{"compound": "ZrTaC", "space_group": "R3m", "method": "PBEsol", "formation energy [eV per atom]": -0.59}